Calculations on K2YO6I (Fm-3m) (+3% biaxial strain in the (001) plane) with r²SCAN yield an energy relative to the unstrained cell of 21.40 meV/atom and a mean in-plane stress, positive in tension of 7.556 GPa.
With r²SCAN, we obtain for rhombohedral TlGaCl6 (R-3, #148) a static dielectric constant of 20.5.
Calculations on Ca2AlNbO6 (I4/m) with GGA-PBEsol (remark: without LO-TO splitting) yield a highest zone-center phonon of 842 cm⁻¹.
Calculations on Nb3MoRu2 (P4/mmm) with HSE yield a formation energy of -0.36 eV per atom.
Calculations on Au2Al2Se3Te (C2) (at 4 GPa) with GGA-PBEsol (remark: doubtful) yield a mean electronic relative permittivity of 11.94 and a long-wavelength refractive index (mean over directions) of 3.456.
Calculations on trigonal Nb3AlCN (P-3m1, #164) with r²SCAN yield a formation energy of -0.77 eV per atom.
With HSE, we obtain for TiNbZn2 (P4/mmm) a lowest optical phonon at the zone centre (negative if imaginary) of 162.6 cm⁻¹.
With EV93, we obtain for monoclinic Ge6S2Te3Se (Cm, #8) a calculated band gap of 0.49 eV.
With r2SCAN+D3(BJ), we obtain for monoclinic SnPt2S6 (C2/m, #12) a hole mass (harmonic mean over directions) of 1.205 m_e.
With rev-vdW-DF2, we obtain for rhombohedral Mg2SCl2 (R-3m, #166) (remark: without LO-TO splitting) a highest zone-center phonon of 377 cm⁻¹.
Calculations on tetragonal LaRuCuB2 (I-4m2, #119) with r2SCAN+rVV10 yield a volume of 14.6 Å³ per atom.
With DFT-LDA, we obtain for rhombohedral TeSO6 (R-3, #148) a static dielectric constant of 20.2.
Calculations on ScO2 (C2/m) (+3% uniaxial strain along [100], other dimensions held) with PET-OMat-S+D3(BJ) (machine-learned potential) yield a lowest optical phonon at the zone centre (negative if imaginary) of 189.5 cm⁻¹.
With GGA-PBEsol, we obtain for Ni2Cu2Ge (P-3m1) an elastic constant C33 of 279.3 GPa, an elastic constant C44 of 34.76 GPa, a Drude plasma energy (mean over directions) of 6.051 eV, a Drude plasma energy (in the basal plane) of 6.247 eV, a Drude plasma energy (along c) of 5.640 eV and a resistivity times mean free path, ρλ (mean over directions) of 7.926 10⁻¹⁶ Ω m².
With r²SCAN, we obtain for tetragonal Cs2TeCl4Br2 (I4/mmm, #139) an electron effective mass of 0.59 electron masses.
Calculations on rhombohedral SrZn2TeO6 (R-3, #148) with GW (G0W0 from HSE06) yield a calculated smallest direct gap of 5.360 eV.